{"compound": "protonolysis reaction Sn(CH₃)(OH)₃(g) + H₂O(g) → Sn(OH)₄(g) + CH₄(g)", "method": "PBE0-D3(BJ)//ωB97X-D3(BJ)", "reaction enthalpy ΔH_r (298 K) [kJ mol⁻¹]": -22.6}
{"compound": "gas-phase ligand-exchange reaction SiHCl₂CH₃ + Al(CH₃)₃ → SiHCl(CH₃)₂ + Al(CH₃)₂Cl", "method": "CCSD(T)//ωB97X-D3(BJ)", "remark": "not checked against measurements", "reaction enthalpy ΔH_r (298 K) [kJ mol⁻¹]": -81.3}
{"compound": "protonolysis reaction AlF₃(g) + HBr(g) → AlBrF₂(g) + HF(g)", "method": "PBE0-D3(BJ)//ωB97X-D3(BJ)", "reaction enthalpy ΔH_r (298 K) [kJ mol⁻¹]": 19.3}
{"compound": "gas-phase abstraction Mo((CH3)3CN)2(N(CH3)2)2 + OH → Mo((CH3)3CN)2(CH3NCH2)(N(CH3)2) + H2O", "method": "ωB97M-V//ωB97X-D3(BJ)", "remark": "this method missed its lab check on transition metals' reaction enthalpies", "reaction enthalpy ΔH_r (298 K) [kJ mol⁻¹]": -121.7, "molar Gibbs energy change on reaction at 100 °C and a pressure of 1 bar [kJ mol⁻¹]": -127.2, "molar Gibbs energy change on reaction at 200 °C and a pressure of 1 bar [kJ mol⁻¹]": -128.9, "molar Gibbs energy change on reaction at 300 °C and a pressure of 1 bar [kJ mol⁻¹]": -130.6, "molar Gibbs energy change on reaction at 400 °C and a pressure of 1 bar [kJ mol⁻¹]": -132.4}
{"compound": "gas-phase reaction CH2CCHNCH2 → CH2NCHCCH + H", "method": "optB88-vdW//PBE0-D3(BJ)", "remark": "not checked against measurements", "heat of reaction, ΔH, at 298 K [kJ mol⁻¹]": 348.7}
{"compound": "the gas-phase ligand exchange Rh(acac)(cod) + SiH2Cl2 → RhH(cod) + SiHCl2OC(CH3)(CHC(CH3)(O))", "system": "acac: acetylacetonate, cod: 1,5-cyclooctadiene", "method": "PBE0-D3(BJ)//ωB97X-D3(BJ)", "remark": "not checked against measurements", "reaction enthalpy ΔH_r (298 K) [kJ mol⁻¹]": 104.0}
{"compound": "protonolysis reaction Ga(C₂H₅)₂Cl(g) + HCl(g) → Ga(C₂H₅)Cl₂(g) + C₂H₆(g)", "method": "ωB97M-V//ωB97X-D3(BJ)", "reaction enthalpy ΔH_r (298 K) [kJ mol⁻¹]": -128.9, "molar Gibbs energy change on reaction at 100 °C and a pressure of 1 bar [kJ mol⁻¹]": -133.2, "molar Gibbs energy change on reaction at 200 °C and a pressure of 1 bar [kJ mol⁻¹]": -134.4, "molar Gibbs energy change on reaction at 300 °C and a pressure of 1 bar [kJ mol⁻¹]": -135.4, "molar Gibbs energy change on reaction at 400 °C and a pressure of 1 bar [kJ mol⁻¹]": -136.4}
{"compound": "gas-phase reaction Rh(acac) + H₂S → RhH(acac)(SH)", "system": "acac: acetylacetonate", "method": "r²SCAN-D4//ωB97X-D3(BJ)", "remark": "the same calculation in ωB97M-V missed its lab check on transition metals' reaction enthalpies; a ground state's spin is unsure", "reaction enthalpy ΔH_r (298 K) [kJ mol⁻¹]": -203.6}
{"compound": "the gas-phase oxidative addition CoCp(CO) + GeH4 → CoH(GeH3)Cp(CO)", "method": "CCSD(T)//ωB97X-D3(BJ)", "remark": "the same calculation in ωB97M-V missed its lab check on transition metals' reaction enthalpies", "reaction enthalpy ΔH_r (298 K) [kJ mol⁻¹]": -135.2}
{"compound": "protonolysis reaction PtCl₂(CO)₂(g) + H₂O₂(g) → Pt(OOH)Cl(CO)₂(g) + HCl(g)", "method": "PW6B95-D3(BJ)//ωB97X-D3(BJ)", "remark": "the same calculation in ωB97M-V missed its lab check on transition metals' reaction enthalpies", "reaction enthalpy ΔH_r (298 K) [kJ mol⁻¹]": 61.3}
{"compound": "the gas-phase protolysis RhHCl2 + H2 → RhH2Cl + HCl", "method": "PBE0-D3(BJ)//ωB97X-D3(BJ)", "remark": "the same calculation in ωB97M-V missed its lab check on transition metals' reaction enthalpies", "reaction enthalpy ΔH_r (298 K) [kJ mol⁻¹]": 22.7}
{"compound": "gas-phase ligand-exchange reaction Ga(C₂H₅)(CH₃)₂ + Al(CH₃)₃ → Ga(CH₃)₃ + Al(C₂H₅)(CH₃)₂", "method": "r²SCAN-D4//ωB97X-D3(BJ)", "remark": "not checked against measurements", "reaction enthalpy ΔH_r (298 K) [kJ mol⁻¹]": 3.8}
{"compound": "the gas-phase silylation Ti(CH3)Cl3 + SiH2Cl2 → Ti(SiHCl2)(CH3)Cl2 + HCl", "method": "r²SCAN-D4//ωB97X-D3(BJ)", "remark": "not checked against measurements", "reaction enthalpy ΔH_r (298 K) [kJ mol⁻¹]": 189.8}
{"compound": "gas-phase abstraction Al(CH₃CH(CH₃)O)(CH₃)₂ + O → Al(CH₃CH(CH₂)O)(CH₃)₂ + OH", "method": "PW6B95-D3(BJ)//ωB97X-D3(BJ)", "reaction enthalpy ΔH_r (298 K) [kJ mol⁻¹]": -0.7}
{"compound": "gas-phase ligand exchange Cu(hfac)(cod) + AlH3 → CuH(cod) + AlH2(hfac)", "system": "cod: 1,5-cyclooctadiene, hfac: hexafluoroacetylacetonate", "method": "PBE0-D3(BJ)//ωB97X-D3(BJ)", "remark": "not checked against measurements", "reaction enthalpy ΔH_r (298 K) [kJ mol⁻¹]": -56.9}
{"compound": "insertion reaction SiH₃N(CH₃)₂ + GeH₂ → CH₃N(CH₃)SiH₂GeH₃ in the gas phase", "method": "CCSD(T)//ωB97X-D3(BJ)", "reaction enthalpy ΔH_r (298 K) [kJ mol⁻¹]": -176.9}
{"compound": "gas-phase ligand exchange Co(tmeda)Cl2 + Zn(C2H5)2 → Co(tmeda)(C2H5)Cl + Zn(C2H5)Cl", "system": "tmeda: tetramethylethylenediamine", "method": "PBE0-D3(BJ)//ωB97X-D3(BJ)", "remark": "not checked against measurements", "reaction enthalpy ΔH_r (298 K) [kJ mol⁻¹]": 38.0}
{"compound": "the gas-phase insertion ZrF4 + SiF2 → Zr(SiF3)F3", "method": "ωB97M-V//ωB97X-D3(BJ)", "remark": "this method missed its lab check on transition metals' reaction enthalpies; a species has a lower isomer", "reaction enthalpy ΔH_r (298 K) [kJ mol⁻¹]": -40.3, "molar Gibbs energy change on reaction at 100 °C and a pressure of 1 bar [kJ mol⁻¹]": 17.1, "molar Gibbs energy change on reaction at 200 °C and a pressure of 1 bar [kJ mol⁻¹]": 33.7, "molar Gibbs energy change on reaction at 300 °C and a pressure of 1 bar [kJ mol⁻¹]": 50.2, "molar Gibbs energy change on reaction at 400 °C and a pressure of 1 bar [kJ mol⁻¹]": 66.8}
{"compound": "gas-phase oxidative addition WCp2 + GeH4 → WH(GeH3)Cp2", "method": "PBE0-D3(BJ)//ωB97X-D3(BJ)", "remark": "the same calculation in ωB97M-V missed its lab check on transition metals' reaction enthalpies; strong spin-orbit coupling is left out", "reaction enthalpy ΔH_r (298 K) [kJ mol⁻¹]": -200.7}
{"compound": "gas-phase ligand-exchange reaction Zr(CH₃)F₃ + Al(CH₃)₃ → Zr(CH₃)₂F₂ + Al(CH₃)₂F", "method": "ωB97M-V//ωB97X-D3(BJ)", "remark": "not checked against measurements", "reaction enthalpy ΔH_r (298 K) [kJ mol⁻¹]": 26.7, "molar Gibbs energy change on reaction at 100 °C and a pressure of 1 bar [kJ mol⁻¹]": 18.4, "molar Gibbs energy change on reaction at 200 °C and a pressure of 1 bar [kJ mol⁻¹]": 16.3, "molar Gibbs energy change on reaction at 300 °C and a pressure of 1 bar [kJ mol⁻¹]": 14.2, "molar Gibbs energy change on reaction at 400 °C and a pressure of 1 bar [kJ mol⁻¹]": 12.2}
{"compound": "the gas-phase ligand exchange Sc(C2H5)Cl2 + Zn(C2H5)2 → Sc(C2H5)2Cl + Zn(C2H5)Cl", "method": "ωB97M-V//ωB97X-D3(BJ)", "remark": "not checked against measurements", "reaction enthalpy ΔH_r (298 K) [kJ mol⁻¹]": 60.7, "molar Gibbs energy change on reaction at 100 °C and a pressure of 1 bar [kJ mol⁻¹]": 63.0, "molar Gibbs energy change on reaction at 200 °C and a pressure of 1 bar [kJ mol⁻¹]": 63.6, "molar Gibbs energy change on reaction at 300 °C and a pressure of 1 bar [kJ mol⁻¹]": 64.1, "molar Gibbs energy change on reaction at 400 °C and a pressure of 1 bar [kJ mol⁻¹]": 64.7}
{"compound": "gas-phase ligand-exchange reaction PtH(CH₃)(CO)₂ + BH₃ → PtH₂(CO)₂ + BH₂CH₃", "method": "ωB97M-V//ωB97X-D3(BJ)", "remark": "not checked against measurements", "reaction enthalpy ΔH_r (298 K) [kJ mol⁻¹]": -67.0, "molar Gibbs energy change on reaction at 100 °C and a pressure of 1 bar [kJ mol⁻¹]": -73.6, "molar Gibbs energy change on reaction at 200 °C and a pressure of 1 bar [kJ mol⁻¹]": -75.8, "molar Gibbs energy change on reaction at 300 °C and a pressure of 1 bar [kJ mol⁻¹]": -78.0, "molar Gibbs energy change on reaction at 400 °C and a pressure of 1 bar [kJ mol⁻¹]": -80.4}
{"compound": "gas-phase ligand-exchange reaction MoO₂Cl₂ + BBr₃ → MoO₂BrCl + BBr₂Cl", "method": "CCSD(T)//ωB97X-D3(BJ)", "remark": "not checked against measurements", "reaction enthalpy ΔH_r (298 K) [kJ mol⁻¹]": -15.7}
{"compound": "gas-phase reaction MoH2Cp2 + Si(NH2)4 → MoH(NHSi(NH2)3)Cp2 + H2", "system": "second reactant: a molecular model of an amino group; surface modeled: silicon nitride", "method": "r²SCAN-D4//ωB97X-D3(BJ)", "remark": "not checked against measurements", "reaction enthalpy ΔH_r (298 K) [kJ mol⁻¹]": 50.9}